Within DFT-r2SCAN, the Ca1 Ir4 Si2(001) surface (P42/mnm) (d_slab = 9.6 Å) is found to have an avg. NN distance rNN of 2.461 angstrom, a z_max − z_min of the slab's atomic positions of 7.640 angstrom and a minimum interatomic distance of 2.313 angstrom.